First-principles data

an O vacancy with added H near the interface of amorphous Al2O3 on β-Ga2O3(-201), 3.1 Å into the amorphous Al2O3 from interface 1 | HISS (remark: one site in one model; a metastable level in HSE06; the passivant doesn't stay bonded at the defect; the same calculation in HSE06 missed its lab check) | transition level above valence band of β-Ga2O3 (+2/+1) 2.29 eV
Al on Ga's site with added H near the interface of amorphous SiO2 on β-Ga2O3(-201), 2.5 Å into the β-Ga2O3 from interface 1 | HSE (remark: one site in one model; a metastable level; involves a charge at which the stack's own anions bond to each other; its depth differs with its charge; this method missed its lab check) | transition level above valence band of β-Ga2O3 (+3/+2) 1.38 eV